r2SCAN+rVV10 gives CoSi₂(111) with Si–Co–Si trilayer termination and 8.2 N atoms nm⁻² adsorbed on the initially clean surface (1.10 nm² cell) (remark: a rebuilt layer, which a real surface needn't reach; from a provisional projection) an average N–Si ICOHP of added N bonded to 3 Si of -7.58 eV and an ICOBI-derived mean bond order of N–Si bonds formed by added N having 3 Si in the first coordination shell of 0.79.